r2SCAN+rVV10 predicts that a free-standing HfO₂ slab (parent phase: polar orthorhombic Pca21, orientation: (001), cation layers: 4) (top and bottom surfaces each with 2 adsorbed H₂O per 26 Å² cell, polar direction c) (remark: not checked against measurements; includes the effect of the field from its faces' net charge; it may have no barrier to the lower form; only metastable) has an excess stress per surface in the direction of the 5.01 Å cell edge (positive values tensile) of -2.91 N/m, an excess in-plane normal force per unit width per face perpendicular to the 5.01 Å cell edge (positive in tension) of -2.79 N/m and a magnitude of the excess shear stress per face along the 5.01 Å cell edge of 0.11 N/m.